Al (Fm-3m, #225), cleavage through a sheet of Ta on Al sites in the (111) plane, 3.63 Ta per nm² or 1 per 4 primitive cells of the plane, neutral cell, cut between atomic planes 2.30 Å apart by r²SCAN → rigid-body separation energy E_sep at a crack opening of 2.2 Å 2.022 J/m^2, decohesion energy for complete rigid separation 2.249 J/m^2
Cu (Fm-3m, #225), cleavage through a sheet of Au on Cu sites in the (111) plane, 4.52 Au per nm² or 1 per 4 primitive cells of the plane, neutral cell, cut between atomic planes 2.06 Å apart by r²SCAN → rigid-body separation energy E_sep at a crack opening of 0.25 Å 0.250 J/m^2, rigid-body separation energy E_sep at a crack opening of 0.45 Å 0.623 J/m^2, rigid-body separation energy E_sep at a crack opening of 0.65 Å 1.006 J/m^2, rigid-body separation energy E_sep at a crack opening of 0.9 Å 1.430 J/m^2, rigid-body separation energy E_sep at a crack opening of 1.4 Å 2.034 J/m^2, rigid-body separation energy E_sep at a crack opening of 2.2 Å 2.510 J/m^2
Si (Fd-3m), cleavage through a sheet of P on Si sites in the (100) plane, 1.69 P per nm² or 1 per 4 primitive cells of the plane, neutral cell, cut between atomic planes 1.36 Å apart by r²SCAN → decohesion energy for complete rigid separation 4.388 J/m^2